PBE run on K2ZnO2 (space group Immm) finished: cell volume per atom = 18.2 Å³/atom
AM05 run on TiNb3Ru4 (space group P4/mmm), -3.6% biaxial strain parallel to (001) finished: density of states within about 0.2 eV of the Fermi energy = 1.014 states/eV per atom
PBE run on SnGeSiN4 (space group Pm), -2% biaxial strain parallel to (001) finished: cell volume per atom = 13.0 Å³/atom
LDA run on KAlTe2 (space group P3m1) (remark: doubtful: it includes the strain energy of another functional's geometry) finished: enthalpy of formation = -0.45 eV per atom